Simulation summary

1. VInSn4 in P4/mcc: r2SCAN + SOC orbital moments (spins along c, V) -0.040 μB, orbital moments (spins along a, V) -0.042 μB
2. MoMnFeAl in F-43m: r²SCAN volume 13.4 Å³/atom
3. Cs2PoI4 in I4/mmm: r2SCAN+rVV10 calculated least direct gap 1.80 eV, calculated band gap with spin-orbit coupling 1.86 eV
4. FeGa2Se2S2 in C2: r2SCAN shifted to the HSE06 gap refractive index at long wavelengths 2.32, electronic permittivity 5.37, refractive index at 589 nm 2.41, birefringence at long wavelengths 0.038, birefringence at 589 nm 0.041, Abbe number 17
5. Na2BaSi2O6 in P21: r²SCAN bulk modulus 62 GPa
6. NaMnBr3 in Ama2: r2SCAN+U+rVV10 nearest neighbours (Mn–Br) 2.46 Å, nearest neighbours (Na–Br) 2.88 Å
7. CsRb3Cu2P2 in Pm: HSE06 calculated band gap 1.70 eV
8. C12H10Eu2O16 in P-1: r2SCAN+rVV10 bulk modulus 44 GPa